DFT results

Compound	Symmetry	System	Theory	Result
Ti3Nb2C5	C2/m	-	r²SCAN	net spin moment 0.00 μB/atom
Mn8Al19	Cm	nonmagnetic calculation	r²SCAN	heat of formation -0.06 eV per atom
BeP2 (10-1)	C2/c	-	r²SCAN	specific surface energy 1.08 J m⁻²
Mg2VO3	P-3m1	-	r²SCAN	mass per unit volume 4.32 g/cm³; formation energy ΔEcp relative to the most competing phases 12 meV atom⁻¹; crystal binding energy relative to isolated atoms 5.49 eV per atom
Ba3Mg4Sn4	Immm	-	r²SCAN	net spin moment 0.00 μB/atom
Li2Pt5Si3	Cmc21	(131) surface	r²SCAN	specific surface energy 1.27 J m⁻²
NaAsF6	Fm-3m	-	HSE06	calculated band gap 8.10 eV
YMgCo2Ni2	Imm2	-	PBEsol	modulus of elasticity in shear 63 GPa; Young's modulus 163 GPa